First-principles data

## Sc4GeTe4 [C2/m], Sb substituting for Te (4-fold site), 1 in 24
HSE06 hybrid DFT results
energy of substitution: 1.9 eV

## Fe5Al4Si [P4/mmm]
HISS results
calculated E_gap: 0.0 eV

## Cd2SeTe [Pmm2], V_{Cd}^{×} (site 1 of 6), 24-atom supercell, elemental reference states
r2SCAN+D3(BJ) results
E_f: 3.7 eV

## RbAg2AuSe2 [C2/m]
HSE06 hybrid DFT results
mass per unit volume: 5.499 g cm⁻³
mean distance to the closest neighbouring atom: 2.683 angstrom
a-axis length: 10.53 angstrom
lattice parameter b: 5.949 angstrom
c-axis lattice parameter: 6.328 angstrom
lattice angle β of the conventional cell: 91.33 °

## Ti3TaNb, slab model of the (110) surface, slab thickness of about 10 Å, indexed in the ordered cell, Nb atoms nearest the surface replaced with Hf
DFT (PBEsol) results
density of states N(E) averaged over approximately E_F ± 0.2 eV: 1.602 states/eV per atom

## Hf5Co4Pd [P4/mmm], (101) surface plane, 9.2 Å slab
HSE06 hybrid DFT results
net magnetic moment μ: 0.5 μB per atom

## ScFeGe [I4/mmm], Zn substituting for Ge, 1 in 10
PBEsol+DMFT results
largest long-lived d-shell local moment in the paramagnetic state: 0.404 μB
maximum short-time (τ = 0) d-shell moment: 1.768 μB

## ZrNbCAs [P-3m1], (11-20) surface plane, 8.4 Å slab
r2SCAN meta-GGA results
surface energy γ: 2.3 J m⁻²

## Ta2PtPd4 [C2/m], (001) surface plane, 12.6 Å slab
r2SCAN meta-GGA results
mean distance to the closest neighbouring atom: 2.693 angstrom
distance between the top and bottom atomic planes of the slab: 11.68 angstrom
shortest interatomic contact: 2.653 angstrom

## Ir3Zn [Imm2], (100) surface, 8.2 Å film
DFT (PBEsol) results
surface energy γ: 2.9 J m⁻²

## Sc4Zr5 [I4/mmm], (101) surface plane, 8.1 Å slab
WC results
remark: doubtful: it includes the strain energy of another functional's geometry
surface energy γ: 1.6 J m⁻²

## Nb2Co [I4/mcm], (101) surface plane, 3.8 Å slab
r2SCAN meta-GGA results
surface energy γ: 2.7 J m⁻²